DFT results

Dicarbonyl(methylcyclopentadienyl)(nitrosyl)molybdenum adsorbed on a full inhibitor layer of acetylacetone (enol) (bound by Hacac → C5H7O2* + ½ H2; 3.3 per nm²), less one molecule per cell, on bare Mo(110) (1.54 nm² cell) was studied in transition-state theory on rev-vdW-DF2//r2SCAN+rVV10 (remark: not checked against measurements; with estimated vibrations), where its log10 of the molecular desorption rate constant in s⁻¹ at 150 °C equals 12.2.
Within RPBE-D3//r2SCAN+rVV10, atomic F adsorbed on bare monoclinic HfO2(-111) (coverage 0.76 per nm²) (remark: not checked against measurements) is found to have an electronic adsorption energy ΔE_ads, exothermic negative of -2.83 eV and an adsorption energy relative to ½ F2 of -1.85 eV.
Within r²SCAN, Ga on Zn's site next to a vacancy of O in InGaZnO4 (space group P2/m) (with its cations ordered, on the O site with 3 In + 1 Zn neighbours at a mean 2.12 Å, net spin 0 μB at charge +3 and 1 μB at charge +2) (remark: one charge is never the lowest (negative U); the pair isn't bound at some charges; from an extrapolated curve; such values missed their lab check) is found to have a Franck–Condon relaxation energy in charge state +2 after a vertical transition from charge state +3 of 0.67 eV and a HR factor, q = +2, starting at the q = +3 geometry of 26.
Al substituting for one Si atom at a depth of 1.4 Å in Si-terminated NiSi2(111) was studied in RPBE on rescaled rev-vdW-DF2 geometries (remark: the same calculation in rev-vdW-DF2 missed its lab check on pure metals), where its formation energy of substitutional Al on the Si site (referenced to the elemental solids) equals -0.46 eV and its energy of the impurity at this site relative to the same kind of site 4.6 Å deep (negative means more stable here) equals 0.28 eV.
Cl on a lattice site in Si (charge +2, spin 1/2, about C2v symmetry, nucleus: Si with 4 Si at 2.35 to 2.37 Å, 3.54 Å from the atom with the most spin, mean of 4 alike) was studied in PBEsol on HSE06 geometries (remark: another electronic state than HSE06's), where its atomic spin population (Voronoi partitioning) equals 0.006 electrons.
Within optB88-vdW//rev-vdW-DF2, the reaction RuO2* → RuO* + O* on Ru(0001) precovered with 3.9 O per nm² (1.02 nm² cell) (remark: the same calculation in rev-vdW-DF2 missed its lab check on clean surfaces' barriers; the layer rearranges into a higher form than its reference, and a lower one may exist) is found to have a forward activation barrier from the adsorbed reactant of 0.50 eV and an Ea,rev (from separately adsorbed products) of 0.27 eV.
Within r2SCAN+rVV10, an O atom (in C4H11O3Si; bonded to H and Si; accepting an H bond from O) of the adsorbed product of the step O-Si(OEt)3* + H2O → O-Si(OH)(OEt)2* + EtOH (earlier: Si(OEt)4 binds at O-H and loses OEt as EtOH) on low-cristobalite SiO2 (101) facet terminated by single silanols at 4.9/nm² (coverage 0.61 per nm²) (remark: the product may have lower forms) is found to have a d(O–H) of 0.96 Å, a d(O–Si) of 1.64 Å, a H···acceptor distance of the hydrogen bond accepted from O of 1.69 Å and a z coordinate relative to the highest non-hydrogen atom of the slab without adsorbate of 1.1 Å.
the Ge–Tc pair (neutral atoms, isolated) (lowest electronic state found, relative to the separate atoms) was studied in scalar-relativistic ωB97M-V (remark: not checked against measurements), where its interaction energy at a separation of 0.3 Å equals 8673.1 eV, its interaction energy at a separation of 0.35 Å equals 5819.1 eV, its interaction energy at a separation of 0.4 Å equals 4030.9 eV, its interaction energy at a separation of 0.45 Å equals 2905.8 eV, its interaction energy at a separation of 0.5 Å equals 2124.7 eV and its interaction energy at a separation of 0.6 Å equals 1113.4 eV.
electron-impact ion-pair formation from gas-phase Ir(SiH3)(CO)2 producing Ir(SiH3)(CO)⁻ and CO⁺ was studied in CCSD(T)//ωB97X-D3(BJ) (remark: not checked against measurements; includes a large, rough spin-orbit shift), where its thermochemical threshold at 0 K equals 13.90 eV.